Simulation summary

Al3 Ni1 W1 (I4mm, no. 107) (in the WRuAl<sub>3</sub> lattice) was studied in PBE, where its N(E) within ~0.2 eV of E<sub>F</sub> equals 0.658 states/eV per atom.

Within LDA, NiAs-type molybdenum mononitride (ε<sub>biax</sub> = +2.25% in the (0001) plane) is found to have a N(E) within ~0.2 eV of E<sub>F</sub> of 0.462 states/eV per atom and a mean Fermi speed of 6.843 10⁵ m/s.

Within MS2, half-Heusler MgAuSn (F-43m) is found to have a N(E) within ~0.2 eV of E<sub>F</sub> of 0.335 states/eV per atom and a mean Fermi speed of 10.30 10⁵ m/s.

Within rev-vdW-DF2, Re1 Te4 W1 (P-6m2, no. 187) (under an applied pressure of 6 GPa) is found to have a N(E) within ~0.2 eV of E<sub>F</sub> of 0.612 states/eV per atom.